Computed values

Within a mean-field microkinetic model on r²SCAN+rVV10//rev-vdW-DF2 (worse than guessing on published processes), thermal ALD of Ru on Ru(0001) from Ru(dmpd)2, then O2, then NH3 (doses: 10 Pa for 2 s then 100 Pa for 10 s then 100 Pa for 10 s, with 5 s purges, dmpd: 2,4-dimethylpentadienyl) (remark: this model missed its lab check; the model has no sink for the precursor's carbon, so any that stays limits growth; self-limited growth) is found to have a net growth per cycle (GPC) of Ru at 400 °C of 1.5 atoms/nm².